First-principles data

Compound, Symmetry, Case, Theory, Remark, Result
interstitial hydrogen near the interface between amorphous SiO2 and the underlying amorphous InGaZnO4, -, "0.6 Å inside a-SiO2 from interface 2, coordinated by 1 O (q = +1) or 1 Si (q = -1)", HISS, one site in one model; shallow levels aren't counted, most stable charge state over the full EF range of the a-InGaZnO4 bandgap 1 e
the reaction AlH2F* → AlH2* + F* on Al-terminated RuAl(100), -, -, rev-vdW-DF2, -, r(Al···F) of the scissile bond in the transition structure 3.31 Å; magnitude of the imaginary frequency at the transition state in the rigid-slab approximation 97 cm-1; net QTAIM charge on the adsorbate in the transition state -1.81 e; zero-point vibrational energy correction to the forward reaction barrier -0.03 eV
gas-phase reaction AlH2(dmap) → AlH2(CH3N(CH2)CH3) + CH3CHO, -, dmap: 1-dimethylamino-2-propoxide, transition-state theory on r²SCAN-D4//PBE0-D3(BJ) with Lindemann falloff, the same calculation in ωB97M-V missed its lab check on main-group rates; the saddle lies below the separated products, lg(k/s⁻¹) at 300 °C in 100 Pa of N2 -7.0
"Ge(100)-(2×1), with one SH and one H on each dimer, and every SH on the same side of the row", -, "recoil ejection of SH from the surface, kick along the outward normal to the group SH as a whole, which has 1 S-Ge bond to the surface and whose S lies 0.23 Å below the highest atom, 1.28 nm² cell at 0 K, one trajectory after a recoil of 3.325 eV", r²SCAN molecular dynamics, -, ΔPE at 13.09 fs 0.74 eV; ΔPE at 26.08 fs 1.53 eV; ΔPE at 45.88 fs 2.28 eV; ΔPE at 70.08 fs 2.67 eV; ΔPE at 103.08 fs 2.89 eV
Ta, #229, slip by 1/2[11-1] on (112), PBEsol on r²SCAN geometries, not checked against measurements, "unstable stacking energy, atoms relaxed only perpendicular to the fault plane 889 mJ/m²"
O interstitial in amorphous In-Ga-Zn-O (In:Ga:Zn = 2:1:3), -, "at a site where it rests at charge 0 as a peroxide ion, with O bonded to Zn at 2.01 Å, Zn at 2.01 Å, Zn at 2.05 Å, and O bonded to Zn at 1.92 Å, In at 2.20 Å, Fermi level at the conduction band minimum, against ½O2", HISS, "a learned potential made the glass; not checked against measurements, and a related check on crystals missed; one site in one model", ΔEf (charge 0) 0.62 eV; ΔEf (charge -2) -1.83 eV
gas-phase reaction Si(CH3)3(OCH3) + Si(OH)(OSiH3)3 → Si(CH3)3(OSi(OSiH3)3) + CH3OH, -, second reactant: a molecular model of a lone silanol; surface modeled: silica, ωB97X-D3(BJ), -, "newly formed Si–O bond distance in product 1 1.66 Å; BO_Mayer(Si–O) of the new bond in product 1 1.03; first-product Hirshfeld net charge on the reaction-site Si 0.46 e; H-O distance (new bond, second product) 0.96 Å; Mayer bond index for the H-O bond formed in the second product 0.98"
gas-phase dissociation NEt3 → NEt2 + C2H5, -, parent molecule: triethylamine, r²SCAN-D4//ωB97X-D3(BJ), not checked against measurements, bond dissociation energy (BDE) at 0 K 2.70 eV